Simulation summary

Mo(110) with half a monolayer of O adsorbed at three-fold hollows in a (2×1) pattern, Al atom (in AlCl2; bonded to 2 Cl, and to 2 O of the surface) of reacted AlCl3 (split into AlCl2 (on O) and Cl (on Mo)), coverage = 0.89/nm2
functional: PBEsol ΔSCF on r2SCAN+rVV10 geometries
remark: not checked against measurements; other products may be lower
XPS chemical shift of Al 2p3/2 vs. Al bonded to 3 Cl in AlCl$_3$(g) (adsorbate-free surface work function added): -2.77 eV